First-principles data

With PBE, we obtain for a 2D sheet of In1 Sb1 Se1 Te2 (-0.5% biaxial strain in its plane) an average nearest-neighbor distance of 2.945 Å, a thickness d from the bottommost to the topmost atom of 6.864 Å, a shortest Sb–neighbor distance in the first coordination shell of 2.987 Å and a largest Sb–ligand distance in the first coordination shell of 3.025 Å.
Calculations on alpha-Si3N4 (+1.5% uniaxial strain along [1-100], other dimensions held) with PBEsol yield an average nearest-neighbor distance of 1.739 Å, a shortest N–neighbor distance in the first coordination shell of 1.731 Å and a largest N–ligand distance in the first coordination shell of 1.761 Å.
Calculations on Nb2 O5 Rb1 [Cmmm] (-2.25% biaxial strain in the (001) plane, other dimensions held) with r²SCAN yield an average nearest-neighbor distance of 2.085 Å, a shortest Nb–neighbor distance in the first coordination shell of 1.957 Å and a largest Nb–ligand distance in the first coordination shell of 2.127 Å.
Calculations on Ge2 Na1 Zn2 [I4/mmm] (+2% uniaxial strain along [001], other dimensions held) with PBEsol yield an average nearest-neighbor distance of 2.664 Å, a shortest Na–neighbor distance in the first coordination shell of 3.204 Å and a largest Na–ligand distance in the first coordination shell of 3.437 Å.
Calculations on anti-Ruddlesden–Popper Ba4As2O [I4/mmm] (+2.4% biaxial strain in the (100) plane, other dimensions held) with PBEsol yield an average nearest-neighbor distance of 2.941 Å, a shortest O–neighbor distance in the first coordination shell of 2.576 Å and a largest O–ligand distance in the first coordination shell of 2.638 Å.
With PBEsol, we obtain for PdVGeSi [Pm] (on the lattice of PdNiGeSi) an average nearest-neighbor distance of 2.416 Å and a mean bond length between the V site and its 10 nearest neighbours of 2.593 Å.
Calculations on In2Ga2Se3Te [P3m1] (+2.25% shear strain between [1-100] and [0001]) with r2SCAN+D3(BJ) yield an average nearest-neighbor distance of 2.582 Å, a shortest Ga–neighbor distance in the first coordination shell of 2.438 Å and a largest Ga–ligand distance in the first coordination shell of 2.637 Å.
Calculations on B2 Mo1 [P6_3/mmc] (+4.5% biaxial strain in the (11-20) plane, other dimensions held) with PBEsol yield an average nearest-neighbor distance of 1.994 Å, a shortest Mo–neighbor distance in the first coordination shell of 2.332 Å and a largest Mo–ligand distance in the first coordination shell of 2.418 Å.
With PBE, we obtain for a 2D sheet of ordered VSe1.5Te0.5 (-1.2% biaxial strain in its plane) an average nearest-neighbor distance of 2.524 Å, a thickness d from the bottommost to the topmost atom of 3.473 Å, a shortest Te–neighbor distance in the first coordination shell of 2.710 Å and a largest Te–ligand distance in the first coordination shell of 2.721 Å.
With PBE, we obtain for Pd1 Se1 Te1 [P2_1/c] (+1.6% uniaxial strain along [001], other dimensions held) an average nearest-neighbor distance of 2.601 Å, a shortest Te–neighbor distance in the first coordination shell of 2.696 Å and a largest Te–ligand distance in the first coordination shell of 2.838 Å.
Calculations on Ag5 Cd1 Pb2 [Pmm2] (on the lattice of Ag5CdSn2) with PBEsol yield an average nearest-neighbor distance of 2.880 Å and a mean bond length between the Pb site and its 12 nearest neighbours of 3.005 Å.
Calculations on O5 Sb1 Ta1 [Pm] (+1.6% biaxial strain in the (100) plane, other dimensions held) with LDA yield an average nearest-neighbor distance of 1.935 Å, a shortest Sb–neighbor distance in the first coordination shell of 1.938 Å and a largest Sb–ligand distance in the first coordination shell of 2.126 Å.
With PBE, we obtain for BaCaHf2O6 [Pmm2] (on the lattice of BaCaTi2O6) an average nearest-neighbor distance of 2.084 Å and a mean bond length between the Hf site and its 5 nearest neighbours of 1.976 Å.
With PBEsol, we obtain for CdMnSeTe [Cm] (-1.5% biaxial strain in the (001) plane, other dimensions held) an average nearest-neighbor distance of 2.575 Å, a shortest Te–neighbor distance in the first coordination shell of 2.650 Å and a largest Te–ligand distance in the first coordination shell of 2.767 Å.
With PBE, we obtain for Ga1 In1 O3 [R32] (+2.4% biaxial strain in the (0001) plane, other dimensions held) an average nearest-neighbor distance of 2.093 Å, a shortest O–neighbor distance in the first coordination shell of 2.047 Å and a largest O–ligand distance in the first coordination shell of 2.153 Å.
Calculations on In1 N3 Sc2 [P-3m1] (on the lattice of YSc2N3) with PBE yield an average nearest-neighbor distance of 2.307 Å and a mean bond length between the In site and its 6 nearest neighbours of 2.373 Å.